crystal, system, theory, remark, result
"SiF4 on fluorinated m-HfO2(-111), surface F density 18.3 × 10¹⁴ cm⁻²", "molecular adsorbate, areal density 0.76 nm⁻²", r2SCAN+rVV10, "the surface is metastable, as it has a lower form", shortest bond from adsorbate F to surface Hf 2.64 Å; largest change in Si-F bond length on adsorption 0.028 Å
bare (110)-oriented molybdenum surface, "ordered monolayer of the phosphonic acid C11H23O3P (R-PO(OH)2 → RPO3H* + ½ H2, R = undec-10-enyl), molecules packed at 4.77 per nm², 1 to a cell", rev-vdW-DF2, this kind of calculation missed its lab check; such tilts were far too large, tilt of the tails from the surface normal 33 degrees